First-principles data

Calculations on SrNaP [#62] with r2SCAN meta-GGA yield an energy difference (half-Heusler minus reference structure) of 9 meV per atom.